Compound & System & Theory & Mean B–Si distance over 4 neighbors of the defect B atom in a 64-site cell with one k-point [Å] \\
\hline
Si & B_Si defect, charge -1, Td symmetry & HSE06 at r2SCAN's lattice & 2.093 \\